DFT results

Zr(NMe2)4 adsorbed on bare α-quartz SiO2(0001), closed by siloxane bridges, coverage 0.70 per nm², intact
functional: r2SCAN+rVV10
shortest nonbonded H···Si distance between adsorbate H and surface Si: 2.89 Å
largest change in Zr–N bond distance upon adsorption: 0.019 Å